Within PBEsol, Y2Ag3Pt3P2 [Fmm2] is found to have a formation energy of -0.7 eV per atom.